DFT results

| Compound | Space group | System | Theory | Remark | Result |
|---|---|---|---|---|---|
| gas-phase reaction Ta(NtBu)(OiPr)3 → Ta(NtBu)(OH)(OiPr)2 + propene | - | - | PBE0-D3(BJ) | - | magnitude of the transition state's imaginary frequency 1608 cm-1; C-H distance in the transition state (breaking bond) 1.287 Å; O-C distance in the transition state (breaking bond) 2.098 Å; O-H distance in the transition state (forming bond) 1.382 Å |
| a free-standing (001) film of 6 cation layers cut from polar orthorhombic (Pca21) Hf0.5Zr0.5O2 | - | polar axis c, Hf and Zr in alternate planes, 1×2 cell, with 2 × (OH⁻ added on the positive face and H⁺ added on the negative face), doped with 2 Gd for Hf and 1 O vacancy per 53 Å² cell, dopants in the outermost cation layer at the polarization's negative face | LDA on r2SCAN+rVV10 geometries | not checked against measurements | solution energy (taking up bixbyite Gd2O3 and giving off monoclinic HfO2) -0.524 eV per Gd |
| MgO | Fm-3m | vacancy of Mg, charge 0, spin 1, about D4h symmetry, nucleus: Mg with 6 O at 2.01 to 2.23 Å, 2.23 Å from the atom with the most spin, mean of 2 alike | HSE06 | HSE06, which gave the structure, may spread the hole too far | quadrupole coupling eQVzz/h of ²⁵Mg 6.48 MHz; field-gradient asymmetry η 0.00; net spin on the atom (in its Voronoi cell) 0.008 electrons; net s spin on the atom (in its PAW sphere) -0.002 electrons; net p spin on the atom (in its PAW sphere) 0.001 electrons; net d spin on the atom (in its PAW sphere) 0.003 electrons |
| F-for-O substitution in amorphous In-Ga oxide with 1 In to every 5 Ga | - | on a threefold-coordinated O site with Ga neighbors at 1.85, 1.85 and 1.89 Å in the pristine host | HSE06 | a learned potential made the glass; not checked against measurements; one site in one model | reaction energy of filling the O vacancy (negative if favourable) (from ½F2, charge 0 when empty and +1 when filled, Fermi level at the conduction band minimum) -4.03 eV; reaction energy of filling the O vacancy (negative if favourable) (from ½F2, charge +2 when empty and +1 when filled, Fermi level at the conduction band minimum) -4.76 eV |
| twin boundary on the (32-52) plane of hcp Hf | - | - | PBEsol + Landauer transport | the same calculation in r2SCAN missed its lab check; a lower structure may exist; may depend on the cell's size | specific resistance 2.37 fΩ m²; mean electron reflection probability 55.6 %; Landauer conductance per area 0.2346 ×10¹⁵ S/m² |
| amorphous In-Ga-Zn-O (In:Ga:Zn = 10:1:1) | - | In atom (bonded to 6 O; 2.89 Å from the defect) at interstitial H (charge +1; as a hydroxyl; nearest metals In at 2.5 Å, In at 2.6 Å, In at 2.6 Å, In at 2.9 Å and In at 3.1 Å) | r²SCAN | not checked against measurements; a learned potential made the glass; without the cell's charged background, about 0.2 eV higher per unit of positive charge; with the core hole its sign may differ | initial-state In 1s binding-energy shift (relative to its element's mean in the defect-free film) -0.16 eV; initial-state In 1s binding-energy shift (relative to the same atom without the defect) 0.21 eV |
| beta-Si3N4 | - | O_N-C_N associate, q = 0, sites: N (3 Si at 1.73–1.74 Å) and N (3 Si at 1.73 Å) | r²SCAN | such values missed their lab check | initial-state N 1s binding-energy shift from the perfect crystal (mean over 2 atoms 2.5 Å from the defect's centre) 0.02 eV; initial-state N 1s binding-energy shift from the perfect crystal (one atom 3.2 Å from the defect's centre) 0.12 eV; initial-state N 1s binding-energy shift from the perfect crystal (one atom 3.6 Å from the defect's centre, the lower in value of 2 sorts there) -0.25 eV; initial-state N 1s binding-energy shift from the perfect crystal (mean over 2 atoms 3.6 Å from the defect's centre, the higher in value of 2 sorts there) 0.28 eV; initial-state N 1s binding-energy shift from the perfect crystal (one atom 3.7 Å from the defect's centre) -0.25 eV; initial-state N 1s binding-energy shift from the perfect crystal (mean over 2 atoms 4.0 Å from the defect's centre) 0.28 eV |
| cyclo[CH2CH2CH2CH2CH2]/TaSi2(10-12) adsorption system (Si-terminated surface) | - | - | optB88-vdW//rev-vdW-DF2 | the same calculation in rev-vdW-DF2 missed its lab check on binding energies | harmonic free energy of adsorption at 10 Pa (200 °C) 0.60 eV; harmonic free energy of adsorption at 10 Pa (300 °C) 0.83 eV; harmonic free energy of adsorption at 10 Pa (400 °C) 1.05 eV |
| polar orthorhombic (Pca21) HfO2 with Si on 6.25% of the cation sites | - | clamped to the polar phase's (111) plane at +1% biaxial strain, in its own lowest orientation, one quasi-random Hf30Si2O64 cell | PBEsol | not checked against measurements | shortest edge of the pseudocubic cell 4.996 Å; middle edge of the pseudocubic cell 5.019 Å; longest edge of the pseudocubic cell 5.298 Å |
| gas-phase dissociative ionization e⁻ + ZnCl(hfac) → ZnCl⁺ + hfac + 2 e⁻ | - | hfac: hexafluoroacetylacetonato | PBE0-D3(BJ)//ωB97X-D3(BJ) | not checked against measurements | thermochemical threshold energy at 0 K 13.14 eV |
| interstitial F at the (110) twin boundary in MnP-type NiSi | - | 1.47 solute atoms per nm² | PBEsol + Landauer transport | the same calculation in r2SCAN missed its lab check on pure metals' clean boundaries | specific resistance added to the clean boundary's 0.44 fΩ m²; specific resistance 1.58 fΩ m²; mean electron reflection probability 49.4 %; Landauer conductance per area 0.3123 ×10¹⁵ S/m² |
| polar orthorhombic (Pca21) ZrO2 with Lu on 12.5% of the cation sites and Nb on 12.5% of the cation sites | - | stress-free, one quasi-random Zr24Lu4Nb4O64 cell | HSE06 | not checked against measurements | calculated band gap (counting any defect levels) 4.70 eV |
| substitutional Ge_(1−x)As_x (Fd-3m, x = 3.12%, [As] = 1.4×10²¹ cm⁻³) | - | regularly spaced neutral dopants, constrained to the pristine r2SCAN cell, no SO coupling, CBM assigned to the L point | LAK on r2SCAN geometries | not checked against measurements | Fermi level above the conduction band edge (undoped host with as many electrons in rigid bands) 0.487 eV; density of states at the Fermi level (undoped host with as many electrons in rigid bands) 7.5e+21 per eV per cm³ |
| the reaction cyclo[CH(SiCl)CHCHCHCH]* → (Cp)* + SiCl* on Si/Ti-terminated C54-TiSi2(131) (axes a < b < c) | - | - | optB88-vdW//rev-vdW-DF2 | the same calculation in rev-vdW-DF2 missed its lab check; an earlier saddle may be higher | activation barrier from the adsorbed reactant 0.07 eV |
| c-BAs | - | Sn_B, defect charge of +1 | PBEsol | from a small supercell, whose images affect the defect strongly | distance from Sn to As (the 4 nearest As) 2.43 Å; stretching force constant between Sn and As (the 4 nearest As) 13.4 eV/Å² |
| bond scission of adsorbed Al(C2H5)Cl that gives AlCl* and C2H5* on the Al-terminated (110) surface of Al3Ta | - | - | rev-vdW-DF2 | this method missed its lab check; no saddle, and the path may rise further; the top lies below the separated reactants or products | energy of the proposed path's top above the adsorbed reactant 0.57 eV |
| α-cristobalite SiO2(101) surface with 4.9 single silanol groups per nm² | - | surface O atom (bonded to H and Si, and to Hf of the adsorbate; level with the adsorbate-free surface's top heavy atom) beside the adsorbed product of the step O-H* + Hf(OEt)4 → O-Hf(OEt)3* + EtOH, adsorbed at a surface density of 0.61 × 10¹⁴ per cm² | PBEsol ΔSCF on r2SCAN+rVV10 geometries | its lab check passed, but had no case like this; the product may have lower forms | core-level O 1s binding energy (from the vacuum level of the adsorbate-free surface, calibrated to one measured line) 538.89 eV; core-level O 1s binding-energy shift (relative to the substrate's own line) 0.95 eV |
| gas-phase dissociative electron attachment e⁻ + SeH(SiMe3) → SeH⁻ + SiMe3 | - | - | B2GP-PLYP-D3(BJ)//ωB97X-D3(BJ) | not checked against measurements | thermochemical threshold energy at 0 K 1.45 eV |
| monoclinic P21/c Hf0.5Zr0.5O2 with 12.5% cation-site Yb doping and 3.12% of O sites vacant for charge compensation | - | fully relaxed, single Hf14Zr14Yb4O62 SQS | r²SCAN | not checked against measurements; 4f levels left out | calculated band gap (counting any defect levels) 4.04 eV |
| single interstitial Co atom in a-Si3N4 | - | electron chemical potential at midgap | HSE06 on r2SCAN geometries | not checked against measurements; a learned potential made the glass; the guest binds to a flaw of the glass in some cells | most stable charge state 1 e |
| H-covered 4H-SiC(0001) | - | neutral Al atom on Si's site, 0.98 nm² cell | r2SCAN+rVV10 | - | Bader charge of the Al atom (in the top atomic layer) 2.36 e; Bader charge of the Al atom (in the third atomic layer) 2.40 e; Bader charge of the Al atom (in the fifth atomic layer) 2.40 e; Bader charge of the Al atom (in the top atomic layer, without that site's H) 2.34 e |
| gas-phase reaction AlMe2(NHiPr) → AlMe2(NH2) + propene | - | - | PBE0-D3(BJ) | not checked against measurements | activation enthalpy at 298 K (one step) 291.1 kJ/mol; activation entropy at 298 K and 1 bar (one step) -6 J/(mol K) |
| SiC(ads) on Rh(211) | - | - | rev-vdW-DF2 | - | shortest bond from adsorbate C to surface Rh 1.94 Å; shortest bond from adsorbate Si to surface Rh 2.41 Å; C-Si bond length within the adsorbate 1.96 Å |
| the gas-phase dissociative ionization e⁻ + RhCp(CO) → Rh(CO) + Cp⁺ + 2 e⁻ | - | - | PBE0-D3(BJ)//ωB97X-D3(BJ) | not checked against measurements; a ground state's spin is unsure | thermochemical threshold energy at 0 K 11.15 eV |
| Σ55 (9-52)[11-2] symmetric tilt grain boundary in fcc Ir | - | - | LAK + Landauer transport | the same calculation in r2SCAN missed its lab check | specific resistance 0.653 fΩ m²; mean electron reflection probability 56.6 %; Landauer conductance per area 0.8667 ×10¹⁵ S/m² |
| amorphous InGaZnO4 | - | O atom (bonded to 2 In, 1 Ga and 1 Zn at 1.84 to 2.30 Å), defect-free, quenched sample 2 | LAK on r2SCAN geometries | such values missed their lab check; a learned potential made the glass; the sign means little, as η is near 1 | quadrupole coupling C_Q of ¹⁷O -2.92 MHz |
| reaction Mo((CH3)3CN)2(N(CH3)2)(NH)* → Mo((CH3)3CN)2(N(CH3)2)N* + H* on Mo/N-terminated β-Mo2N(001) | - | - | rev-vdW-DF2 | - | N-H distance in the transition state (breaking bond) 1.46 Å; magnitude of the transition state's imaginary frequency (rigid slab) 1408 cm-1; net Bader charge on the adsorbate in the transition state -1.75 e; zero-point correction to the forward barrier -0.17 eV |
| NiAs-type BiPt | P63/mmc, #194 | - | r2SCAN + spin-orbit coupling | not checked against measurements | squared Drude plasma energy (along a) 45.1 eV²; squared Drude plasma energy (along c) 33.6 eV² |
| N-for-O substitution in amorphous Ga-Zn oxide with 5 Ga to every 1 Zn | - | on a threefold-coordinated O site with Ga neighbors at 1.87, 1.93 and 1.95 Å in the pristine host | HSE06 | a learned potential made the glass; not checked against measurements, and a related check on crystals missed; the RPA puts such levels lower in energy; one site in one model | transition level below conduction band (+1/-1) 1.40 eV |
| 4H-SiC (P63mc) with Ga on 2.08% of the Si sites (1.0×10²¹ cm⁻³) | - | periodic array of neutral dopants, site beside 4 C (hexagonal), at the undoped r2SCAN lattice, site symmetry 3m, no spin-orbit coupling | r²SCAN | not checked against measurements; another form is close in energy, and other methods may prefer it | Fermi level below the valence band edge (undoped host with as many holes in jellium) 0.162 eV |
| NbC | Fm-3m, #225 | - | optB86b-vdW on r2SCAN geometries | - | formation energy (against diamond) -0.65 eV/atom |
| SiCl2* -> SiCl* + Cl* on IrSi(011) with Si termination, in the b < a < c setting | - | - | rev-vdW-DF2 | this method missed its lab check | activation barrier from the adsorbed reactant 0.36 eV; energy of the transition state relative to the gas-phase reactant -2.68 eV |